## Al3 Mo1 O6 (space group R32)
r²SCAN+U results
net magnetic moment: 0.00 μB/atom

## monoclinic ytterbia
the free ion's multiplets results
free f ion's effective moment at 300 K: 4.5 μB